DFT results

When monoclinic HfSnGe2O7 (C2) is calculated with r²SCAN, the electron DOS mass mde is 2.2 m0, the conduction band effective density of states Nc at room temperature is 8.4e+19 cm^-3, the spacing of the two lowest CBs is 0.79 eV, the mh is 2.5 m0, the hole density-of-states effective mass is 5.2 m0 and the NV (300 K) is 3e+20 cm^-3.
When orthorhombic C4H6N4O2 (Cmcm) is calculated with r2SCAN+rVV10, the electron DOS mass mde is 1.9 m0, the conduction band effective density of states Nc at room temperature is 6.5e+19 cm^-3, the spacing of the two lowest CBs is 0.04 eV, the mh is 1.8 m0, the hole density-of-states effective mass is 1.8 m0 and the NV (300 K) is 5.9e+19 cm^-3.
We ran r2SCAN+rVV10 on monoclinic Ba2SnAsP (P21/m) and found that its electron DOS mass mde is 1.9 m0, its conduction band effective density of states Nc at room temperature is 6.5e+19 cm^-3, its spacing of the two lowest CBs is 0.32 eV, its mh is 0.91 m0, its hole density-of-states effective mass is 1.7 m0 and its NV (300 K) is 5.6e+19 cm^-3.
When SrAg2SnF8 (P2/m) is calculated with r²SCAN, the electron DOS mass mde is 0.56 m0, the conduction band effective density of states Nc at room temperature is 1e+19 cm^-3, the spacing of the two lowest CBs is 2.94 eV, the mh is 9.3 m0, the hole density-of-states effective mass is 13 m0 and the NV (300 K) is 1.2e+21 cm^-3.
When orthorhombic BaLaAuS3 (Pnma) is calculated with r2SCAN+rVV10, the electron DOS mass mde is 1.2 m0, the conduction band effective density of states Nc at room temperature is 3.5e+19 cm^-3, the spacing of the two lowest CBs is 0.01 eV, the mh is 0.97 m0, the hole density-of-states effective mass is 1.0 m0 and the NV (300 K) is 2.5e+19 cm^-3.
We ran r²SCAN on monoclinic ScNbO4 (C2/c) and found that its electron DOS mass mde is 3.6 m0, its conduction band effective density of states Nc at room temperature is 1.7e+20 cm^-3, its spacing of the two lowest CBs is 0.00 eV, its mh is 3.0 m0, its hole density-of-states effective mass is 6.6 m0 and its NV (300 K) is 4.3e+20 cm^-3.
We ran r2SCAN+U on CaMn2(P2O7)2 (P1) and found that its electron DOS mass mde is 5.2 m0, its conduction band effective density of states Nc at room temperature is 3e+20 cm^-3, its gap to the next-higher conduction band in the same spin channel is 0.45 eV, its energy of the opposite-spin conduction band minimum above the CBM is 2.01 eV, its mh is 7.2 m0 and its hole density-of-states effective mass is 7.0 m0.
We ran r2SCAN+rVV10 on rhombohedral HgHfSe2 (R3m) and found that its electron DOS mass mde is 1.3 m0, its conduction band effective density of states Nc at room temperature is 3.5e+19 cm^-3, its spacing of the two lowest CBs is 2.07 eV, its mh is 1.0 m0, its hole density-of-states effective mass is 3.8 m0 and its NV (300 K) is 1.9e+20 cm^-3.
We ran r²SCAN on monoclinic BaCuCrSe3 (P21/m) and found that its electron DOS mass mde is 4.0 m0, its conduction band effective density of states Nc at room temperature is 2e+20 cm^-3, its gap to the next-higher conduction band in the same spin channel is 0.00 eV, its mh is 0.94 m0, its hole density-of-states effective mass is 2.1 m0 and its NV (300 K) is 7.8e+19 cm^-3.
We ran r²SCAN on tetragonal CaSb2O4 (P42/mbc) and found that its electron DOS mass mde is 0.92 m0, its conduction band effective density of states Nc at room temperature is 2.2e+19 cm^-3, its spacing of the two lowest CBs is 0.40 eV, its mh is 1.8 m0, its hole density-of-states effective mass is 3.1 m0 and its NV (300 K) is 1.4e+20 cm^-3.
When monoclinic Ba2Ca(BO3)2 (C2/m) is calculated with r²SCAN, the electron DOS mass mde is 0.87 m0, the conduction band effective density of states Nc at room temperature is 2e+19 cm^-3, the spacing of the two lowest CBs is 0.74 eV, the mh is 3.4 m0, the hole density-of-states effective mass is 5.0 m0 and the NV (300 K) is 2.8e+20 cm^-3.
We ran r2SCAN+rVV10 on C13H15N5O2S (P-1) and found that its electron DOS mass mde is 7.2 m0, its conduction band effective density of states Nc at room temperature is 4.8e+20 cm^-3, its spacing of the two lowest CBs is 0.06 eV, its mh is 13 m0, its hole density-of-states effective mass is 11 m0 and its NV (300 K) is 8.5e+20 cm^-3.
When trigonal SrZnMnF6 (P312) is calculated with r2SCAN+U, the electron DOS mass mde is 0.34 m0, the conduction band effective density of states Nc at room temperature is 5e+18 cm^-3, the gap to the next-higher conduction band in the same spin channel is 3.71 eV, the energy of the opposite-spin conduction band minimum above the CBM is 0.30 eV, the mh is 25 m0 and the hole density-of-states effective mass is 14 m0.
When SnSiO3 (R-3) is calculated with r2SCAN+rVV10, the electron DOS mass mde is 3.5 m0, the conduction band effective density of states Nc at room temperature is 1.6e+20 cm^-3, the spacing of the two lowest CBs is 1.59 eV, the mh is 0.45 m0, the hole density-of-states effective mass is 0.44 m0 and the NV (300 K) is 7.3e+18 cm^-3.
When tetragonal RbKEu2As2 (P4mm) is calculated with r2SCAN+rVV10, the electron DOS mass mde is 0.48 m0, the conduction band effective density of states Nc at room temperature is 8.3e+18 cm^-3, the gap to the next-higher conduction band in the same spin channel is 0.19 eV, the energy of the opposite-spin conduction band minimum above the CBM is 0.12 eV, the mh is 34 m0 and the hole density-of-states effective mass is 33 m0.
When orthorhombic SrGeSe2 (Pmc21) is calculated with r2SCAN+rVV10, the electron DOS mass mde is 0.48 m0, the conduction band effective density of states Nc at room temperature is 8.4e+18 cm^-3, the spacing of the two lowest CBs is 0.36 eV, the mh is 0.57 m0, the hole density-of-states effective mass is 1.1 m0 and the NV (300 K) is 3.1e+19 cm^-3.
When monoclinic CsLiYCl5 (C2/c) is calculated with r2SCAN+rVV10, the electron DOS mass mde is 4.1 m0, the conduction band effective density of states Nc at room temperature is 2.1e+20 cm^-3, the spacing of the two lowest CBs is 0.09 eV, the mh is 11 m0, the hole density-of-states effective mass is 16 m0 and the NV (300 K) is 1.7e+21 cm^-3.
We ran r2SCAN+U on tetragonal Rb2NaVOF5 (I4mm) and found that its electron DOS mass mde is 11 m0, its conduction band effective density of states Nc at room temperature is 9e+20 cm^-3, its gap to the next-higher conduction band in the same spin channel is 0.00 eV, its energy of the opposite-spin conduction band minimum above the CBM is 0.79 eV, its mh is 19 m0 and its hole density-of-states effective mass is 13 m0.
We ran r2SCAN+rVV10 on KHgAuS2 (P2/c) and found that its electron DOS mass mde is 1.3 m0, its conduction band effective density of states Nc at room temperature is 3.7e+19 cm^-3, its spacing of the two lowest CBs is 0.00 eV, its mh is 0.86 m0, its hole density-of-states effective mass is 0.84 m0 and its NV (300 K) is 1.9e+19 cm^-3.
We ran r2SCAN+rVV10 on InBr (Cmcm) and found that its electron DOS mass mde is 0.39 m0, its conduction band effective density of states Nc at room temperature is 6.2e+18 cm^-3, its spacing of the two lowest CBs is 1.27 eV, its mh is 0.30 m0, its hole density-of-states effective mass is 0.57 m0 and its NV (300 K) is 1.1e+19 cm^-3.
We ran r²SCAN on Ca(SCN)2 (C2/c) and found that its electron DOS mass mde is 6.7 m0, its conduction band effective density of states Nc at room temperature is 4.3e+20 cm^-3, its spacing of the two lowest CBs is 0.26 eV, its mh is 1.4 m0, its hole density-of-states effective mass is 3.4 m0 and its NV (300 K) is 1.6e+20 cm^-3.
We ran r2SCAN+rVV10 on triclinic C10H12Br4CoN2 (P-1) and found that its electron DOS mass mde is 8.2 m0, its conduction band effective density of states Nc at room temperature is 5.9e+20 cm^-3, its gap to the next-higher conduction band in the same spin channel is 0.01 eV, its energy of the opposite-spin conduction band minimum above the CBM is 0.03 eV, its hole density-of-states effective mass is 16 m0 and its NV (300 K) is 1.6e+21 cm^-3.
When LiTlOsCl6 (P-31c) is calculated with r2SCAN+rVV10, the electron DOS mass mde is 18 m0, the conduction band effective density of states Nc at room temperature is 1.9e+21 cm^-3, the gap to the next-higher conduction band in the same spin channel is 0.00 eV, the mh is 22 m0, the hole density-of-states effective mass is 13 m0 and the NV (300 K) is 1.2e+21 cm^-3.
When monoclinic K2ThO3 (C2/m) is calculated with r²SCAN, the electron DOS mass mde is 0.51 m0, the conduction band effective density of states Nc at room temperature is 9.2e+18 cm^-3, the spacing of the two lowest CBs is 1.08 eV, the mh is 7.2 m0, the hole density-of-states effective mass is 11 m0 and the NV (300 K) is 9.3e+20 cm^-3.
When orthorhombic CsLiThTe3 (Cmcm) is calculated with r2SCAN+rVV10, the electron DOS mass mde is 0.97 m0, the conduction band effective density of states Nc at room temperature is 2.4e+19 cm^-3, the spacing of the two lowest CBs is 0.10 eV, the mh is 1.5 m0, the hole density-of-states effective mass is 3.2 m0 and the NV (300 K) is 1.5e+20 cm^-3.
We ran r²SCAN on monoclinic K3ZnB5O10 (P21/c) and found that its electron DOS mass mde is 0.57 m0, its conduction band effective density of states Nc at room temperature is 1.1e+19 cm^-3, its spacing of the two lowest CBs is 0.16 eV, its mh is 13 m0, its hole density-of-states effective mass is 12 m0 and its NV (300 K) is 1e+21 cm^-3.
When triclinic C34H32N2S2 (P-1) is calculated with r2SCAN+rVV10, the electron DOS mass mde is 6.9 m0, the conduction band effective density of states Nc at room temperature is 4.5e+20 cm^-3, the spacing of the two lowest CBs is 0.69 eV, the mh is 2.1 m0, the hole density-of-states effective mass is 8.0 m0 and the NV (300 K) is 5.6e+20 cm^-3.
When CeAg2CuCl8 (P-1) is calculated with r2SCAN+rVV10, the electron DOS mass mde is 16 m0, the conduction band effective density of states Nc at room temperature is 1.6e+21 cm^-3, the gap to the next-higher conduction band in the same spin channel is 0.00 eV, the mh is 2.4 m0, the hole density-of-states effective mass is 5.5 m0 and the NV (300 K) is 3.2e+20 cm^-3.
When NaGaSi2O6 clinopyroxene is calculated with r²SCAN, the electron DOS mass mde is 0.43 m0, the conduction band effective density of states Nc at room temperature is 7.1e+18 cm^-3, the spacing of the two lowest CBs is 2.50 eV, the mh is 3.9 m0, the hole density-of-states effective mass is 5.8 m0 and the NV (300 K) is 3.5e+20 cm^-3.
When monoclinic CsRb2PuCl8 (P2/m) is calculated with r2SCAN+rVV10, the electron DOS mass mde is 12 m0, the conduction band effective density of states Nc at room temperature is 1.1e+21 cm^-3, the gap to the next-higher conduction band in the same spin channel is 0.50 eV, the hole density-of-states effective mass is 13 m0, the NV (300 K) is 1.1e+21 cm^-3 and the VB1–VB2 splitting in the spin channel of the VBM is 0.17 eV.
We ran r²SCAN on Mg2OsH6 (Fm-3m) and found that its electron DOS mass mde is 2.8 m0, its conduction band effective density of states Nc at room temperature is 1.2e+20 cm^-3, its spacing of the two lowest CBs is 2.58 eV, its mh is 5.1 m0, its hole density-of-states effective mass is 26 m0 and its NV (300 K) is 3.3e+21 cm^-3.
When monoclinic Cs2TaI4Br2 (C2/m) is calculated with r2SCAN+rVV10, the electron DOS mass mde is 2.4 m0, the conduction band effective density of states Nc at room temperature is 9.4e+19 cm^-3, the gap to the next-higher conduction band in the same spin channel is 0.06 eV, the mh is 8.8 m0, the hole density-of-states effective mass is 6.0 m0 and the NV (300 K) is 3.7e+20 cm^-3.